Task: estimate the r2SCAN + spin-orbit coupling result for n-type carriers in monoclinic CdO2H2.
Answer: Seebeck coefficient S at T = 900 K and doping concentration 1e+18 cm⁻³ -495 μV K⁻¹, Seebeck coefficient S at T = 900 K and doping concentration 1e+19 cm⁻³ -300 μV K⁻¹ and Seebeck coefficient S at T = 900 K and doping concentration 1e+20 cm⁻³ -126 μV K⁻¹

Q: What does r2SCAN give for copper iron chromium selenide (CuFeCr4Se8) (F-43m)?
A: The nearest-neighbour Fe–Se distance is 2.40 Å, the nearest-neighbour Cu–Se distance is 2.41 Å and the nearest-neighbour Cr–Se distance is 2.51 Å.

Task: estimate the r2SCAN+rVV10 result for cesium potassium ytterbium phosphide (CsKYb2P2) (P4mm) (for T = 300 K).
Answer: median MFP of heat-carrying phonons 11 nm, median phonon group velocity (heat-carrying modes) 1.5 km/s and κ-weighted median phonon relaxation time 7.2 ps

Q: What does r2SCAN give for stannite InZn2CuSe4?
A: The static dielectric constant ε_0 is 11.1.

Q: What does r2SCAN + spin-orbit coupling give for ZnS2 (Pa-3)?
A: The Seebeck coefficient S (undoped, DOS scattering, 900 K) is 560 μV K⁻¹.

Task: estimate the r2SCAN result for τ-Co20Ti3B6.
Answer: frequency of the highest phonon mode 587 cm^-1, first moment of the normalized phonon density of states 288 cm^-1, T_D derived from the average phonon frequency 552 K, largest phonon band gap 118 cm^-1, phonon zero-point energy E_ZP 53.5 meV/atom and c_v at 298 K 0.438 J/g·K

Task: estimate the HSE06 + spin-orbit coupling result for electrons in BaZn(BO3)F (P-6).
Answer: Seebeck coefficient S at T = 900 K and doping concentration 1e+18 cm⁻³ -546 μV K⁻¹, Seebeck coefficient S at T = 900 K and doping concentration 1e+19 cm⁻³ -349 μV K⁻¹ and Seebeck coefficient S at T = 900 K and doping concentration 1e+20 cm⁻³ -165 μV K⁻¹

Q: What does r2SCAN+U give for copper nickel oxide (Cu2NiO4) (C2/c) (for T = 300 K)?
A: The a-axis lattice thermal conductivity is 7.3 W/m·K, the lattice contribution to the b-axis thermal conductivity is 8.8 W/m·K and the lattice thermal conductivity along the c axis is 7.5 W/m·K.